Calculated properties

tetragonal Bi₂O₂Se (bismuth oxyselenide) (I4/mmm) by HSE06@PBE => computed band-gap energy 1.05 eV
InAlO3 (R3c) by DFT (LDA) => conduction-band effective mass 0.30 m0
cubic Laves phase LaRu₂, Ru_La (q = 0), 24-atom cell, Ru-rich by revPBE (remark: doubtful: it includes the strain energy of another functional's geometry) => defect formation energy 1.65 eV
AlN (F-43m), (110) surface, 15.5 Å film by BLYP (remark: doubtful: it includes the strain energy of another functional's geometry) => surface energy 2.26 J/m²
trigonal Mo1 N2 W1(11-20) surface (P3m1), 7.3 Å film by PET-OMAD-S (machine-learned potential) => surface energy 1.64 J/m²
4H-tin disulfide by PBE+D3(BJ) => volume 22.6 Å³ per atom
monoclinic In1 S2 Se2 Ta1 (P2₁/c) by DFT (r2SCAN) (remark: doubtful: it includes the strain energy of another functional's geometry) => ΔHf -0.63 eV atom⁻¹
monoclinic ZrSe₃ (zirconium triselenide) (P2₁/m), Seᵢ (q = 0), 32-atom cell by r2SCAN+rVV10 => D(E) averaged from about 0.4 eV below to about 0.4 eV above EF 0.123 states/eV per atom